First-principles data

MS0 run on LaNi2Al2 (space group P4/nmm), on the lattice of LaPd2Al2 finished: density of states within about 0.2 eV of the Fermi energy = 0.845 states/eV per atom
WC run on BaCrS2 (space group P4/nmm) finished: density of states within about 0.2 eV of the Fermi energy = 0.126 states/eV per atom, spin polarization ratio near the Fermi energy = 68.84 %, highest spin magnetic moment among all atomic sites = 3.617 μ_B
DFT (LDA) run on Cr₂Mn₃Al intermetallic (space group P4/mmm, tetragonal), ε_biax = +1.5% in the (100) plane finished: density of states within about 0.2 eV of the Fermi energy = 0.720 states/eV per atom
DFT-r2SCAN run on PtNi₇ intermetallic (space group P-6m2, hexagonal) finished: density of states within about 0.2 eV of the Fermi energy = 1.414 states/eV per atom, spin polarization ratio near the Fermi energy = -78.69 %, highest spin magnetic moment among all atomic sites = 0.822 μ_B
DFT (LDA) run on ZnSnGePAs (space group P1, triclinic), ε_biax = -1% in the (001) plane finished: density of states within about 0.2 eV of the Fermi energy = 0.039 states/eV per atom, strain-induced change in total energy = 1.907 meV atom⁻¹, average in-plane stress (σxx + σyy)/2 (tensile > 0) = -1.471 GPa
DFT-HSE06 run on Hf₄Ru₃Zn intermetallic (space group P4/mmm, tetragonal), lattice fixed to that of Hf₄Fe₃Zn finished: density of states within about 0.2 eV of the Fermi energy = 0.153 states/eV per atom
DFT-PBEsol run on Ta₂WSiC₄ (space group P3m1, trigonal) finished: density of states within about 0.2 eV of the Fermi energy = 0.485 states/eV per atom
HSE12s run on hafnium titanium bismuth phosphide (HfTi₃Bi₂P₂) (space group P3m1, trigonal) finished: density of states within about 0.2 eV of the Fermi energy = 0.265 states/eV per atom
WC run on CoCu2 (space group I4/mmm) finished: density of states within about 0.2 eV of the Fermi energy = 0.829 states/eV per atom, mean magnitude of the group velocity on the Fermi surface = 3.517 10⁵ m/s, spin polarization ratio near the Fermi energy = -61.38 %, highest spin magnetic moment among all atomic sites = 1.663 μ_B
DFT-PBEsol run on CuAgHgSiSe₂Te₂ (space group C2, monoclinic) finished: density of states within about 0.2 eV of the Fermi energy = 0.078 states/eV per atom
GFN1-xTB (tight binding) run on niobium sulfide (NbS₂) (space group R-3m, rhombohedral) finished: density of states within about 0.2 eV of the Fermi energy = 1.082 states/eV per atom, mean magnitude of the group velocity on the Fermi surface = 1.957 10⁵ m/s
DFT (LDA) run on TiOCl (space group Pmmn, orthorhombic), uniaxial strain ε = -2.25% along [010] (remark: doubtful: the average over energy may be far from the value at the Fermi level itself, and can even change the other way) finished: density of states within about 0.2 eV of the Fermi energy = 0.515 states/eV per atom
DFT-r2SCAN run on FeRhPd₂ intermetallic (space group P4/mmm, tetragonal), lattice fixed to that of FeRhNi₂ finished: density of states within about 0.2 eV of the Fermi energy = 0.589 states/eV per atom, mean magnitude of the group velocity on the Fermi surface = 4.763 10⁵ m/s, spin polarization ratio near the Fermi energy = 1.57 %, isotropic shear modulus μ (Hill approximation) = 161.6 GPa, Young's modulus E in the Hill approximation = 433.5 GPa, elastic stiffness constant C11 = 576.4 GPa
DFT-r2SCAN run on Nb2TiMo (space group P4/mmm), +0.5% uniaxial strain along [001] finished: density of states within about 0.2 eV of the Fermi energy = 1.264 states/eV per atom, mean magnitude of the group velocity on the Fermi surface = 3.993 10⁵ m/s, strain-induced change in total energy = -0.013 meV atom⁻¹, uniaxial tensile stress (negative in compression) = 0.809 GPa
AM05 run on magnesium scandium oxide (Mg₂Sc₆O) (space group Fm-3m, cubic), (001) plane strained biaxially by -3.6%, remaining dimensions unchanged finished: density of states within about 0.2 eV of the Fermi energy = 1.071 states/eV per atom
r2SCAN+SOC run on tungsten arsenide (W₃As₄) (space group I4/mmm, tetragonal) finished: density of states within about 0.2 eV of the Fermi energy = 0.527 states/eV per atom